DFT results

1. α-GaN, lithium-calcium pair (Li_Ga–Ca_Ga), charge -2, spin 1/2, about Cs symmetry, nucleus: Ga with 4 N at 1.90 to 1.96 Å, 1.9 Å from the atom with the most spin, mean of 2 alike: HSE (remark: the isotropic part lacks core polarization) ⁶⁹Ga principal hyperfine coupling constant (smallest in magnitude) -102 MHz, intermediate-magnitude principal value of the ⁶⁹Ga hyperfine tensor -105 MHz, ⁶⁹Ga principal hyperfine coupling constant (largest in magnitude) -108 MHz